DFT results

compound & case & functional & result \\
\hline
third transition state (TS3) in the aqueous Br$_{2}$ oxidation of the In-N bond of the InCl$_{2}$(H$_{2}$O)-NH$_{2}$ cluster model of InN & 3 further explicit waters, etchant at 1 mol/L, multistep oxidation; at this point: In-Br forms & B3LYP-D4/C-PCM & In–N(leaving group) distance 2.314 angstrom; magnitude of the imaginary wavenumber 32 1/cm; forming In–Br bond distance 3.719 angstrom; entering group–reaction centre–leaving group angle 63 ° \\
first saddle point on the reaction path for In–N bond rupture by HF in water-solvated InCl$_{2}$(H$_{2}$O)-NHIn(OH)$_{2}$(H$_{2}$O) (cluster model for InN) & 3 further explicit waters, etchant at 1 mol/L, a path on which the metal first binds the new group; at this point: In-F forms & B3LYP-D4/C-PCM & In–N(leaving group) distance 2.198 angstrom; magnitude of the imaginary wavenumber 79 1/cm; forming In–F bond distance 2.684 angstrom; entering group–reaction centre–leaving group angle 76 ° \\